Calculated properties

Calculations on NbW3S3Se5 (Cm) with r2SCAN+D3(BJ) yield a density of states within about 0.4 eV of the Fermi energy of 0.285 states/eV per atom.